Calculated properties

Experimentally, unstrained BN (hexagonal, P63/mmc) has a band gap of 5.8 eV (298 K). With rev-vdW-DF2, we obtain for BN (space group Fmm2) (+1.5% biaxial strain parallel to (010), zero out-of-plane strain) a theoretical band gap of 3.26 eV.
With GW (G₀W₀@PBE), we obtain for InBN2 (space group P-4m2) (uniaxial strain ε = +0.5% along [110]) a theoretical band gap of 1.42 eV.
With PBE0@PBE, we obtain for LuAlO3 (space group Imma) (strained +1.5% in shear between [100] and [010]) a theoretical band gap of 7.12 eV.
With DFT (r2SCAN), we obtain for Al8AsPSb6 (space group Amm2) (+3.6% shear strain between [001] and [100]) a theoretical band gap of 1.03 eV.